Formula & System & Method & Remark & ΔE_ZPE‡ (forward, H) [eV] & ZPE correction to E_a,fwd with D in place of H [eV] & Zero-point energy correction to the reverse barrier for hydrogen [eV] & ΔZPE of the reverse barrier with deuterium [eV] & Change in reaction energy due to zero-point energy, for hydrogen [eV] & Change in reaction energy due to zero-point energy, deuterated [eV] \\
\hline
trivalent silicon defect bonded to three oxygen atoms near the SiO2/Si(001) interface in model 2 & 2.6 Å into the amorphous SiO2 from interface 1, total charge 0, reaction: Si-F + H2O → Si-OH + HF & r2SCAN & one path at one site in one model; only H's modes are counted; not checked against measurements & -0.128 & -0.090 & -0.112 & -0.079 & -0.016 & -0.011 \\
threefold-coordinated Si atom with one dangling bond and three Si neighbours, near the interface between Al2O3 and Si(001) & 0.5 Å into the Si from interface 2, the lower (001) face of Si against Al2O3, total charge 0, reaction: Si-H + HF → Si-F + H2 & r2SCAN & one path at one site in one model; only H's modes are counted; not checked against measurements & -0.098 & -0.069 & -0.022 & -0.015 & -0.076 & -0.054 \\